## amorphous SiO2 with 2.1 OSiMe3 and 2.1 OH per nm², recoil ejection of CH3 from the surface, 4.962 eV center-of-mass recoil of CH3 along the outward normal, with its C atom 0.92 Å below the highest atom and 1 C-Si bond to the substrate, cell area 1.45 nm², T = 0 K, one trajectory
r²SCAN molecular dynamics results
remark: a learned potential made the glass
gain in potential energy (at 6.7 fs): 0.93 eV
gain in potential energy (at 14.48 fs): 2.13 eV
gain in potential energy (at 25.83 fs): 3.20 eV
gain in potential energy (at 40.74 fs): 3.80 eV
gain in potential energy (at 63.24 fs): 4.02 eV

## K atom inserted into amorphous LaAlO3, net charge +1, mean of the cells
PBEsol on r²SCAN geometries results
remark: not checked against measurements; a learned potential made the glass
barrier to migrate 10 Å from its lowest site: 2.66 eV

## gas-phase dissociative electron attachment e⁻ + WO(OMe) → WO + OCH3⁻
ωB97M-V//ωB97X-D3(BJ) results
remark: not checked against measurements; a ground state's spin is unsure
thermochemical threshold energy at 0 K: 2.82 eV

## the gas-phase dissociative ionization e⁻ + InHCl2 → InHCl⁺ + Cl + 2 e⁻
PBE0-D3(BJ)//ωB97X-D3(BJ) results
remark: not checked against measurements
thermochemical threshold energy at 0 K: 11.26 eV

## aqueous [Ru(C2H8N2)(H2O)4]³⁺, octahedral, doublet, ligand bound by 2 amine N; ligand, in any protonation state: ethylenediamine
ωB97M-V/SMD//B3LYP-D4 with no outer waters results
Wiberg bond order from Ru to the ligand's amine N: 0.51
lowest Wiberg bond order from Ru to water: 0.29
highest Wiberg bond order from Ru to water: 0.41

## isolated Nb adatom on 2 ML of pseudomorphic Nb on Mo(110)
DFT-PBEsol results
remark: the same calculation in r2SCAN+rVV10 missed its lab check on metal adatoms; functionals disagree on its spin; the added element's arrangement is assumed
adsorption energy from the free atom (negative if bound): -5.683 eV

## gas-phase reaction MoCl5(OH)⁻ → MoCl5⁻ + OH
ωB97M-V//ωB97X-D3(BJ) results
remark: not checked against measurements; far from the other functionals
dissociation energy at 0 K: 2.23 eV

## a free-standing (001) film of 6 cation layers cut from polar orthorhombic (Pca21) HfO2, polar axis c, in-plane lattice relaxed, with areas as cut, bare, faces named by its polarization as cut
HSE06 on r²SCAN+rVV10 geometries results
remark: not checked against measurements; the film left that phase as it relaxed, and what it became depends on the search; the k-mesh can miss a band edge
ionisation energy (polarization's positive face): 8.65 eV
ionisation energy (polarization's negative face): 8.65 eV
electron affinity (polarization's positive face): 2.92 eV
electron affinity (polarization's negative face): 2.92 eV
theoretical band gap (counting any surface states): 5.73 eV

## hcp ruthenium (P63/mmc), substitutional W
RPBE results
remark: the same calculation in PBEsol missed its lab check
relaxation volume: 2.3 Å³
slope of the formation energy with tensile biaxial strain in the (001) plane: -54 meV/%
slope of the formation energy with tensile strain under uniaxial stress along [100]: -20 meV/%

## diamond cubic Si (Fd-3m), Sb on Si's site next to interstitial C, charge +2, spin 1/2, about Cs symmetry, nucleus: Si with 1 C at 1.82 Å, 2 Si at 2.33 Å and 1 Sb at 2.68 Å, 1.82 Å from the atom with the most spin
hybrid DFT (HSE06) results
net spin on the atom (in its Voronoi cell): 0.012 electrons
net s spin on the atom (in its PAW sphere): -0.004 electrons
net p spin on the atom (in its PAW sphere): -0.010 electrons
net d spin on the atom (in its PAW sphere): 0.013 electrons

## substitutional Zn on Al sites at the Σ3 (112)[1-10] STGB in CsCl-structured NiAl, 2.49 at/nm² of solute
DFT (r2SCAN) results
shortest Zn-Ni distance: 2.46 Å
shortest Zn-Al distance: 2.54 Å
expansion normal to the boundary, relative to the clean one: -0.01 Å

## ordered Hf0.5Zr0.5O2 (Pc), Zr vacancy, chemically ordered alloy, most stable configuration at every charge state
hybrid DFT (HSE06) results
remark: not checked against measurements
transition level above the valence band top at a hydrostatic volume change of -1.5% (-2/-4): 2.026 eV
transition level above the valence band top at a hydrostatic volume change of +1.5% (-2/-4): 1.934 eV
transition level above the valence band top at -2% biaxial strain in the (001) plane (-2/-4): 2.123 eV
transition level above the valence band top at +2% biaxial strain in the (001) plane (-2/-4): 1.849 eV
transition level above the valence band top at -1% strain under uniaxial stress along [100] (-2/-4): 2.003 eV
transition level above the valence band top at +1% strain under uniaxial stress along [100] (-2/-4): 1.954 eV